Crystal; Space group; Case; Theory; Result
Ag2CuAl9; #12; -; WC; D(E) averaged from about 0.4 eV below to about 0.4 eV above E_F 0.313 states/eV per atom
MnAl6; #63; uniaxial strain ε = -1.5% along [001]; r2SCAN; "D(E) averaged from about 0.4 eV below to about 0.4 eV above E_F 0.316 states/eV per atom; strain energy per atom 1.607 meV/atom; uniaxial tensile stress (negative in compression) -2.364 GPa"